Computed values

formula & space group & method & net magnetic moment [μB per atom] \\
\hline
Zr2ZnIn3 & Cmmm, orthorhombic & DFT (r2SCAN) & 0.0 \\